Calculated properties

| Formula | Symmetry | Case | Theory | Formation energy [eV] |
|---|---|---|---|---|
| NaScIn2Cl6 | R3 | neutral Sc-on-In antisite (site 1 of 2), 30-atom cell, from the pure elements | DFT-PBEsol | -0.61 |